[HSE06 on r2SCAN geometries] glassy InGaZnO4, O atom (bonded to 1 In and 2 Ga; 2.67 Å from the defect) at an O vacancy (charge 0; the missing O was bonded to 1 In, 1 Ga and 1 Zn; nearest metals Zn at 1.7 Å, Ga at 1.7 Å, In at 2.5 Å, Ga at 2.6 Å and In at 2.9 Å) (remark: such values missed their lab check; a learned potential made the glass; includes a lasting rearrangement of the glass): ¹⁷O quadrupole coupling C_Q (eQV_zz/h) = 4.40 MHz
[PBEsol (partly with r2SCAN force constants) + T-matrix and Boltzmann transport] cubic BAs (F-43m), P on B's site, neutral (remark: the same calculation in r2SCAN missed its lab check; rough, as its electronic state depends on the k-points; the force constants are rough): critical defect density nc for a 10% loss of lattice thermal conductivity (LTC) at 300 K = 5e+17 cm^-3, critical defect density nc for a 50% loss of lattice thermal conductivity (LTC) at 300 K = 5.1e+18 cm^-3